crystal, symmetry, theory, result
Cs4CuAuP2, C2/m, r2SCAN+rVV10, mean Bader charge on cesium atoms 0.70 e; mean Bader charge on copper atoms -0.04 e; mean Bader charge on gold atoms -0.55 e; mean Bader charge on phosphorus atoms -1.11 e
Zr4TiCo, P4/mcc, DFT (r2SCAN), mean Bader charge on zirconium atoms 0.64 e; mean Bader charge on titanium atoms -0.65 e; mean Bader charge on cobalt atoms -1.91 e
Y2InAl, Amm2, DFT (r2SCAN), mean Bader charge on yttrium atoms 1.54 e; mean Bader charge on indium atoms -2.00 e; mean Bader charge on aluminum atoms -1.09 e
InPO4, Pnma, DFT (r2SCAN), mean Bader charge on indium atoms 2.11 e; mean Bader charge on phosphorus atoms 3.89 e; mean Bader charge on oxygen atoms -1.50 e
Ca3Ni6PtC2, R-3m, DFT (r2SCAN), mean Bader charge on calcium atoms 1.30 e; mean Bader charge on nickel atoms -0.09 e; mean Bader charge on platinum atoms -1.39 e; mean Bader charge on carbon atoms -1.00 e
Gd3MnGaS7, P6_3, DFT (r2SCAN), mean Bader charge on gadolinium atoms 1.96 e; mean Bader charge on manganese atoms 1.21 e; mean Bader charge on gallium atoms 1.32 e; mean Bader charge on sulfur atoms -1.20 e
Mg5Pd2Zn, Pbam, DFT (r2SCAN), mean Bader charge on magnesium atoms 1.50 e; mean Bader charge on palladium atoms -2.74 e; mean Bader charge on zinc atoms -2.00 e
BaIr2PdGa4, R-3m, DFT (r2SCAN), mean Bader charge on barium atoms 1.20 e; mean Bader charge on iridium atoms -1.24 e; mean Bader charge on palladium atoms -0.37 e; mean Bader charge on gallium atoms 0.41 e